DFT results

r2SCAN on HSE06 geometries gives the Mo–Si complex (Mo(In)–Si(In)) in bixbyite indium oxide (charge +2, spin 1, on the In site with 6 O at a mean 2.19 Å and the In site with 6 O at a mean 2.19 Å, about C1 symmetry, nucleus: In with 6 O at 2.12 to 2.33 Å, 3.4 Å from the atom with the most spin) a ¹¹⁵In nuclear quadrupole coupling constant of -108 MHz and an atomic spin population (Voronoi partitioning) of 0.004 electrons.